Calculated properties

According to r2SCAN meta-GGA, Hf6O (R-3) has an absorption of a small sphere in water (400 to 700 nm) of 13 μm²/μm³ and an absorption of a small sphere in water (700 to 1350 nm) of 4.3 μm²/μm³.